r2SCAN run on amorphous InGaZnO4, O atom (bonded to 3 In and 1 Zn; 3.04 Å from the defect) at an O vacancy holding two H (charge 0; as two H on metals; the missing O was bonded to 2 In and 1 Zn; nearest metals In at 2.0 Å, In at 2.4 Å, Zn at 3.2 Å, Ga at 3.3 Å and Ga at 3.6 Å) (remark: such values missed their lab check; a learned potential made the glass) finished: ¹⁷O quadrupole coupling constant (C_Q) = -1.37 MHz, electric field gradient asymmetry parameter = 0.88